amorphous SiO2 bearing 4.1 OH groups per square nanometer, Si atom (in Cl4HOSi2; bonded to O, Cl and Si, and to O of the surface) of the adsorbed product of the step O-Si(SiCl3)Cl2* + H2O → O-Si(SiCl3)Cl(OH)* + HCl (earlier: Si2Cl6 binds at O-H and loses Cl as HCl; SiCl3 = trichlorosilyl), θ = 0.69 nm⁻² / PBEsol ΔSCF on r²SCAN+rVV10 geometries (remark: its lab check passed, but had no case like this; one small patch, and a learned potential made the glass; the surface is metastable, as it has a lower form; the product may have lower forms) / core-level Si 2p3/2 binding energy (from the vacuum level of the adsorbate-free surface, calibrated to one measured line): 107.89 eV / core-level Si 2p3/2 binding-energy shift (relative to the substrate's own line): -0.70 eV
amorphous mixed oxide of indium, gallium and zinc in the atomic proportions 1:1:4, Zn atom (neighbours O at 1.99, 2.00, 2.01 and 2.04 Å; H at 1.70 Å; nearest metal Zn at 3.02 Å; 1.7 Å from the defect) at interstitial H (charge 0; as H on metal; nearest metals Zn at 1.7 Å, Zn at 1.7 Å, Zn at 3.3 Å, Ga at 3.4 Å and In at 3.5 Å) / LAK on r²SCAN geometries (remark: a learned potential made the glass; the structure isn't a minimum in HSE06; the isotropic part lacks core polarization; this form is never the stable one in HSE06) / isotropic ⁶⁷Zn hyperfine coupling: -47.3 MHz / principal ⁶⁷Zn hyperfine value (smallest in size): -32.2 MHz / principal ⁶⁷Zn hyperfine value (middle in size): -42.8 MHz / principal ⁶⁷Zn hyperfine value (largest in size): -67.0 MHz
Pt6Si5 (P21/m, no. 11) / rev-vdW-DF2 (remark: not checked against measurements) / harmonic free energy of formation at 200 °C: -0.652 eV/atom / harmonic free energy of formation at 300 °C: -0.653 eV/atom / harmonic free energy of formation at 400 °C: -0.655 eV/atom
beta-Si3N4, substitutional C impurity at the Si site complexed with a substitutional C impurity at the Si site, charge -2, Cs symmetry, atom: one of the defect's two C, with 3 N and 1 C as neighbours / r²SCAN (remark: further local modes may be missing) / on-site force constant (stiffest axis, with all other atoms held): 43.3 eV/Å² / on-site force constant (middle axis, with all other atoms held): 32.8 eV/Å² / on-site force constant (softest axis, with all other atoms held): 27.3 eV/Å²
gas-phase reaction Ge(guan)2 → Ge(guan) + guan, guan: N,N'-diisopropyl-2-dimethylamidoguanidinato / a collision-limit estimate on ωB97M(2)//PBE0-D3(BJ) (remark: not checked against measurements) / log10 of an upper bound on the high-pressure rate constant in s⁻¹ (200 °C): -11.3 / log10 of an upper bound on the high-pressure rate constant in s⁻¹ (300 °C): -5.6 / log10 of an upper bound on the high-pressure rate constant in s⁻¹ (400 °C): -1.6
MgAl2O4 spinel (Fd-3m, no. 227), substitutional As impurity at the Mg site / DD-RSH-CAM / highest stable charge: 3 e / lowest stable charge: -1 e
HfSiO4 (I41/amd), P on Si's site, charge -2, spin 1/2, about C1 symmetry, nucleus: Hf with 8 O at 2.03 to 2.29 Å, 3.47 Å from the atom with the most spin / r²SCAN on HSE06 geometries (remark: this charge is never the stable one; the isotropic part lacks core polarization) / isotropic ¹⁷⁷Hf hyperfine coupling a: -5.66 MHz / axial ¹⁷⁷Hf hyperfine coupling b (A∥ = a + 2b): -0.21 MHz
amorphous Al2O3 bearing 7.2 OH groups per square nanometer, O atom (bonded to C, and to Al of the surface) of intact adsorbed hexafluoroacetylacetone (enol), θ = 0.90 nm⁻² / HSE06 ΔSCF on r²SCAN+rVV10 geometries (remark: not checked against measurements; one small patch, and a learned potential made the glass; the surface is metastable, as it has a lower form) / core-level O 1s binding-energy shift (relative to O bonded to C in gaseous Hhfac): -1.20 eV
chd adsorbed on Ru(0001) precovered with 1.9 C6H6 per nm², 1.59 nm² cell, chd: 1,3-cyclohexadiene / optB88-vdW//rev-vdW-DF2 (remark: the same calculation in rev-vdW-DF2 missed its lab check on clean surfaces; the clean surface's cell may differ in width) / change in adsorption energy from the clean surface (positive if weaker): 0.62 eV
diffusion of the Al vacancy along the metastable form of the coincidence interface of Al-terminated θ-CuAl2(001) with N-terminated WC-type TaN(0001), surface cell ratio 3:15, misorientation 15°, ε1 = 0.1% and ε2 = -3.7% in TaN / GGA-PBEsol (remark: the same calculation in r2SCAN missed its lab check; an idealized interface; the clean interface may be only metastable; a lower structure may exist) / segregation energy from the same defect in bulk CuAl2 (negative if bound): -1.29 eV
hafnium-doped wurtzite ZnO (4.17% of the cation sites) with 4.17% compensating cation vacancies, cell and ions relaxed to zero stress, single Zn44Hf2O48 SQS cell / r²SCAN+rVV10 / volume per cation site: 23.43 Å³ / c/a ratio: 1.580 / mean internal parameter u: 0.3878
gas-phase reaction Al(CH3CH(CH3)O)(CH3)2 + Si(O)(OSiH3)2 → Al(OSi(CH3)(OSiH3)2)(CH3CH(CH3)O)(CH3), second reactant: a molecular model of a silanone, which is an Si=O; surface modeled: silica / PBE0-D3(BJ)//ωB97X-D3(BJ) (remark: not checked against measurements; the new group bends back onto the metal, which a surface may not allow) / reaction enthalpy at 298 K: -373.2 kJ/mol
amorphous InGaZnO4, O atom (bonded to 1 In, 1 Ga and 1 Zn; 3.65 Å from the defect) at an O vacancy holding one H (charge +1; as H on metal; the missing O was bonded to 2 Ga and 2 Zn; nearest metals Zn at 1.7 Å, Ga at 1.7 Å, Ga at 2.3 Å, Zn at 2.6 Å and Zn at 3.6 Å) / r²SCAN (remark: such values missed their lab check; a learned potential made the glass) / quadrupole coupling C_Q of ¹⁷O: 4.90 MHz / field-gradient asymmetry η: 0.47
the reactant complex of the gas-phase oxidative addition Ir(C2H4)(acac) + H2O → IrH(C2H4)(acac)(OH), singlet; acac: acetylacetonate / r²SCAN-D4//ωB97X-D3(BJ) (remark: not checked against measurements) / enthalpy at 298 K relative to the separated reactants: -113.7 kJ/mol
zinc blende AlN with In on 41.7% of the cation sites, stress-free, one quasi-random Al28In20N48 cell / r²SCAN+rVV10 / mean Bader charge of Al: 2.49 e / mean Bader charge of In: 1.52 e / mean Bader charge of N: -2.09 e
gaseous CH2CHO, name: vinoxy radical / ωB97X-D3(BJ) / shortest C-H bond length: 1.084 Å / longest C-H bond length: 1.105 Å / C-C distance: 1.426 Å / C-O bond length: 1.229 Å
amorphous AlF3, reaction Al* + PMe3(g) → Al(PMe3)* at a top Al atom (originally bonded to 5 F), surface unit cell of 1.39 nm² / r²SCAN+rVV10 (remark: not checked against measurements; a state may be metastable; one site of one small amorphous model) / reaction energy of the ligand's uptake: -1.14 eV
a-TiO2, reaction Ti-O + H2O → Ti-OH + H-O of one molecule with one Ti-O bond, at one 1.88 Å bond picked for a low transition state, with the attacked Ti bonded to 5 O, and the leaving O to 3 Ti at angles of 101° and 127° to the bond, before the molecule comes / r²SCAN+rVV10 (remark: a learned potential made the glass) / Bader charge of the attacked Ti: 2.29 e / Bader charge of the leaving O: -1.16 e
outward diffusive transport of H at the mixed Al–Ni termination of NiAl(110), 7 H* per cell, areal density 10.0 nm⁻², weakest-binding H emerging from its minimum-energy site ≤ 2.15 Å deep to its minimum-energy surface site, other H* staying adsorbed / r²SCAN+rVV10 on rescaled rev-vdW-DF2 geometries (remark: not checked against measurements) / overall barrier (without zero-point energy): 0.50 eV
a-Si4O5N2, one CO2 molecule, in the ring of 8 Si, 4 N and 4 O forming one cell's limiting constriction, whose centre lies 1.93 Å from the nearest atom of the undistorted network, shortest contact 2.29 Å for C···O / rev-vdW-DF2 on r²SCAN+rVV10 geometries (remark: not checked against measurements; a learned potential made the glass; for the intact gas, which may also react with the glass) / barrier to permeation (highest point of the easiest path through the glass, relative to the free gas): 3.03 eV / barrier to diffusion (highest point of the easiest path through the glass, relative to the lowest site): 3.25 eV
zinc-blende GaAs (F-43m), vacancy of As, charge +2, spin 1/2, about C3v symmetry, nucleus: As with 4 Ga at 2.45 to 2.46 Å, 6.03 Å from the atom with the most spin, mean of 6 alike / HSE (remark: this charge is never the stable one; the isotropic part lacks core polarization; in a test radical the isotropic part was over 25% off the all-electron value) / isotropic ⁷⁵As hyperfine coupling a: 16.3 MHz / axial ⁷⁵As hyperfine coupling b (A∥ = a + 2b): 1.18 MHz
free-standing (001) slab of polar orthorhombic (Pca21) Hf0.5Zr0.5O2 with 6 cation layers, polarization along c, Hf and Zr on alternating planes, (1×2) surface cell of 53 Å² with 3 OH⁻ bound to the positive side and 3 H⁺ to the negative side / r²SCAN+rVV10 (remark: not checked against measurements) / polar displacement in the film's middle as a share of the bulk's (along the bulk's direction): 163 % / polar displacement of the cations relative to the anions in the film's middle (in-plane magnitude): 0.042 Å / polar displacement of the cations relative to the anions in the film's middle (toward the positive face): 0.472 Å
Y–Gd co-doped polar o-phase Hf0.5Zr0.5O2 (Pca2_1) with Y on 3.12% and Gd on 3.12% of cation sites, compensated by vacancies on 1.56% of O sites, σ = 0, one Hf15Zr15YGdO63 SQS supercell, coherent polarization reversal with polar/spacer layer exchange / r²SCAN+rVV10 (remark: 4f levels left out) / volume per cation site (at the transition state): 33.87 Å³ / computed band gap (at the transition state): 4.06 eV
O-site vacancy in 1:5 In:Zn amorphous oxide (cation atomic ratio) / r²SCAN (remark: a learned potential made the glass; not checked against measurements; the RPA puts such levels lower in energy; some of its traps are shallow in r2SCAN, and may ionise in a larger cell) / standard deviation over samples of the transition level (+2/0, between each charge's most stable site): 0.19 eV
B-doped silica glass with B/Si = 4/15 (simulated as Si30B8O72), reaction Si-O + H2O → Si-OH + H-O of one molecule with one Si-O bond, local geometry of one site selected for a low transition state: Si–O 1.62 Å, Si–O–Si 149°, 4 O nearest neighbours at the attacked Si, 2 Si at the leaving O / rev-vdW-DF2 on r²SCAN+rVV10 geometries (remark: the same calculation in r2SCAN+rVV10 missed its lab check on reaction energies; the glass is a bond-switching model) / reaction energy (from the free gas and the empty glass, negative if favourable): -0.26 eV
dissociation of [RuO2(H2O)4]²⁺ into [RuO2(OH)(H2O)2]⁺, H2O and H⁺ in water / ωB97M-V/SMD//B3LYP-D4 with no outer waters and a literature proton hydration energy (remark: this method missed its lab check; the method's mean absolute error on like measurements is 4.1 log units; a closed shell was kept, though an open one is lower) / pKa at 25 °C: -13.0 / standard Gibbs energy of reaction at 25 °C: -74.2 kJ/mol
isolated neutral Na–Sb atom pair, zero of energy at infinitely separated atoms, lowest electronic state obtained / scalar-relativistic PBE0 (remark: not checked against measurements) / interaction energy (1.8 Å apart): 5.023 eV / interaction energy (2 Å apart): 2.262 eV / interaction energy (2.2 Å apart): 0.474 eV / interaction energy (2.4 Å apart): -0.531 eV / interaction energy (2.6 Å apart): -1.026 eV
gas-phase addition Ta((CH3)3CN)(N(CH3)2)3 + BH3 → TaH(BH2NC(CH3)3)(N(CH3)2)3 / ωB97X-D3(BJ) / Hirshfeld charge on the Ta in the product: 0.62 e / Hirshfeld charge on the B in the product: 0.10 e
surface reaction HCHO_ads → CH2_ads + O_ads on single-crystal Ir(111) / harmonic transition-state theory on optB88-vdW//rev-vdW-DF2 (remark: the same calculation in rev-vdW-DF2 missed its lab check on barriers) / log10 of the forward rate constant in s⁻¹ (200 °C): 3.8 / log10 of the forward rate constant in s⁻¹ (300 °C): 5.5 / log10 of the forward rate constant in s⁻¹ (400 °C): 6.7 / log10 of the backward rate constant in s⁻¹ (300 °C, per site at unit coverages): 3.3 / log10 of the reaction probability per collision from the gas (300 °C): -3.7
amorphous SiOₓ with x = 1.75 (modelled as Si40O70), reaction Si-O + H2O → Si-OH + H-O of one molecule with one Si-O bond, at one 1.64 Å bond picked for a low transition state and for a low product, with the attacked Si bonded to 3 O and 1 Si, and the leaving O to 2 Si at an angle of 139° to the bond / rev-vdW-DF2 on r²SCAN+rVV10 geometries (remark: not checked against measurements; the glass is a bond-switching model) / energy of the molecule beside the bond before it reacts (relative to the free gas and the empty glass): -0.33 eV
N2H4 adsorbed on the Mo(110) surface precovered with 1.7 × 10^14 (CH3)3CN/cm², 1.75 nm² surface supercell / optB88-vdW//rev-vdW-DF2 (remark: the same calculation in rev-vdW-DF2 missed its lab check on clean surfaces; the clean surface's cell may differ in width) / change in adsorption energy from the clean surface (positive if weaker): 0.08 eV
gaseous NO, 10 Pa in N2 carrier gas at 100 Pa / unimolecular rate theory on CCSD(T)//PBE0-D3(BJ) (remark: the same calculation in ωB97M-V missed its lab check on main-group rates) / log10 of an upper bound on the total one-step unimolecular decomposition rate in s⁻¹ (100 °C): -78.0 / log10 of an upper bound on the total one-step unimolecular decomposition rate in s⁻¹ (200 °C): -60.1 / log10 of an upper bound on the total one-step unimolecular decomposition rate in s⁻¹ (300 °C): -48.4 / log10 of an upper bound on the total one-step unimolecular decomposition rate in s⁻¹ (400 °C): -40.2